Task: estimate the transition-state theory on r2SCAN+rVV10 result for the reaction O-H* + Hf(NMe2)4 → O-Hf(NMe2)3* + HNMe2 (Hf(NMe2)4 = tetrakis(dimethylamido)hafnium) at a full inhibitor layer of bis(dimethylamino)dimethylsilane (bound by SiMe2(NMe2)2 + H* → SiC4H12N* + C2H7N; 0.7 per nm²) on methylated amorphous SiO2 with 2.8 × 10¹⁴ Si-CH3/cm² and 1.4 × 10¹⁴ OH/cm² (SiOCH model) (1.45 nm² cell, gas at 10 Pa) (remark: not checked against measurements; one patch of a glass that a learned potential made; the slab may have a lower form; with estimated vibrations).
Answer: kB T² d ln k_des/dT for the gaseous product at 250 °C 0.68 eV, log10 of the prefactor of desorption of the gaseous product in s⁻¹ at 250 °C 17.7 and log10 k in s⁻¹ for the product desorption step at 250 °C 11.2